DFT results

Crystal; Symmetry; System; Functional; Result
KBeSbSe3; P21/m; 121Sb Mössbauer spectrum; r2SCAN+rVV10; "chemical isomer shift of antimony with respect to InSb -7.03 mm/s; signed quadrupole coupling constant (QCC) of Sb 6.37 mm/s; electric field gradient (EFG) Vzz at antimony nuclei -14.5 ×10²¹ V/m²; asymmetry parameter η of the Sb EFG tensor 0.23"
full-Heusler Pd2MgSb; -; 121Sb Mössbauer spectrum; r2SCAN meta-GGA; "chemical isomer shift of antimony with respect to InSb 1.07 mm/s; signed quadrupole coupling constant (QCC) of Sb 0.00 mm/s"